orthorhombic MgBaGe (Pnma) / DFT-PBEsol / elastic Debye temperature θ_D: 246.2 K